DFT results

1. rutile HfO2(100) surface, 12.0 Å thick layer: PBEsol surface energy per unit area 1.42 J/m2
2. tetragonal Mg2SO(110) surface (space group P4/mmm), 9.7 Å thick layer: PBE surface energy per unit area -0.03 J/m2
3. orthorhombic Zr2GaBi(010) surface (space group Amm2), 3.9 Å thick layer: PBE (remark: doubtful: it includes the strain energy of another functional's geometry) surface energy per unit area 1.32 J/m2
4. ZrCoNiSi2 (space group I-4m2), (100) surface, 5.6 Å film: PBEsol surface energy per unit area 2.64 J/m2
5. rhombohedral AgAl6(11-20) surface (space group R-3), 11.3 Å thick layer: revPBE (remark: doubtful: it includes the strain energy of another functional's geometry) surface energy per unit area 0.79 J/m2
6. tetragonal ordered In0.5Ga0.5N(110) surface (space group I-42d), 3.4 Å thick layer: PBE surface energy per unit area 1.15 J/m2
7. cubic Mo(111) surface (space group Im-3m), 6.3 Å thick layer: PBE (remark: doubtful: it includes the strain energy of another functional's geometry) surface energy per unit area 3.12 J/m2 [experiment: Mo (Im-3m): mean surface energy 1.96 J/m² (solid at melting point)]
8. rhombohedral CoAuTl2Al2(11-20) surface (space group R-3m), 6.3 Å thick layer: r2SCAN (remark: doubtful: it includes the strain energy of another functional's geometry) surface energy per unit area 0.98 J/m2
9. L10 FePt(110) surface (space group P4/mmm), 5.7 Å thick layer: MEAM (force field) surface energy per unit area 2.76 J/m2
10. orthorhombic ordered Zr0.5Ti0.5Si(100) surface (space group Pmn2_1), 5.6 Å thick layer: PBEsol (remark: doubtful: it includes the strain energy of another functional's geometry) surface energy per unit area 2.06 J/m2
11. moganite (SiO2), (001) face, 10.3 Å thick layer: SevenNet-0+D3(BJ) (machine-learned potential) surface energy per unit area 2.22 J/m2 [experiment: SiO2 (amorphous): mean surface energy 0.259 J/m² (296 K, surface enthalpy, dried precipitated silica gel, heat of solution calorimetry)]
12. half-Heusler LuPtBi(110) surface (space group F-43m), 7.1 Å thick layer: optB88-vdW (remark: doubtful: it includes the strain energy of another functional's geometry) surface energy per unit area 1.14 J/m2
13. CdBiS2Br (space group C2/m), (100) surface, 13.3 Å film: PBEsol (remark: doubtful: it includes the strain energy of another functional's geometry) surface energy per unit area 0.47 J/m2
14. hexagonal Cu3Sn(0001) surface (space group P6_3/mmc), 6.3 Å thick layer: r2SCAN surface energy per unit area 1.09 J/m2
15. orthorhombic Pb3Se2Te(100) surface (space group Immm), 8.9 Å thick layer: MACE-MPA-0 (machine-learned potential) surface energy per unit area 0.21 J/m2
16. orthorhombic TiVSi4(010) surface (space group Amm2), 3.5 Å thick layer: PBEsol (remark: doubtful: it includes the strain energy of another functional's geometry) surface energy per unit area 2.27 J/m2
17. tetragonal Li4WO4(101) surface (space group I4/m), 8.7 Å thick layer: SevenNet-0+D3(BJ) (machine-learned potential) surface energy per unit area 0.68 J/m2
18. iron pyrite (FeS2), (001) face, 10.6 Å thick layer: PBE (remark: doubtful: it includes the strain energy of another functional's geometry) surface energy per unit area 1.07 J/m2
19. B2 FeRh (space group Pm-3m), (110) surface, 10.6 Å film: PBEsol (remark: doubtful: it includes the strain energy of another functional's geometry) surface energy per unit area 2.21 J/m2
20. CoAgAl4 (space group R-3m), (11-20) surface, 6.2 Å film: AM05 (remark: doubtful: it includes the strain energy of another functional's geometry) surface energy per unit area 1.44 J/m2
21. AlGaAs2 (space group Cm), (010) surface, 7.9 Å film: AM05 (remark: doubtful: it includes the strain energy of another functional's geometry) surface energy per unit area 0.62 J/m2
22. rhombohedral CdHgZn3S5(11-20) surface (space group R3m), 5.9 Å thick layer: PBE (remark: doubtful: it includes the strain energy of another functional's geometry) surface energy per unit area 0.38 J/m2
23. tetragonal CoCu2(001) surface (space group I4/mmm), 22.5 Å thick layer: WC (remark: doubtful: it includes the strain energy of another functional's geometry) surface energy per unit area 1.82 J/m2
24. trigonal InAl2(10-10) surface (space group P-3m1), 10.6 Å thick layer: PBE surface energy per unit area 0.36 J/m2
25. tetragonal RuAl2(100) surface (space group I4/mmm), 6.3 Å thick layer: PBEsol (remark: doubtful: it includes the strain energy of another functional's geometry) surface energy per unit area 2.64 J/m2
26. orthorhombic CoWP(001) surface (space group Pnma), 13.4 Å thick layer: PET-OMAD-S (machine-learned potential) surface energy per unit area 2.61 J/m2
27. MgCd2SeTe2 (space group P3m1), (11-20) surface, 4.5 Å film: PBEsol surface energy per unit area 0.27 J/m2
28. FeAlF5 (space group Immm), (100) surface, 7.2 Å film: PBEsol surface energy per unit area 0.63 J/m2
29. FeSi-type RuSi (space group P213), (001) surface, 9.5 Å film: PBE surface energy per unit area 2.11 J/m2
30. L12 ZrIr3(111) surface (space group Pm-3m), 9.2 Å thick layer: PBEsol (remark: doubtful: it includes the strain energy of another functional's geometry) surface energy per unit area 2.81 J/m2
31. tetragonal ordered Ge0.5Si0.5O2(100) surface (space group P-42_1m), 6.5 Å thick layer: revPBE+D3(BJ) (remark: doubtful: it includes the strain energy of another functional's geometry) surface energy per unit area 1.40 J/m2
32. rhombohedral Mg2CdZnO4(11-20) surface (space group R-3m), 7.7 Å thick layer: PBEsol surface energy per unit area 1.72 J/m2